Simulation summary

Compound & Space group & Functional & Remark & E_form [eV atom⁻¹] \\
\hline
CaO3Sn & R-3, #148 & PBEsol & doubtful: it includes the strain energy of another functional's geometry & -2.4 \\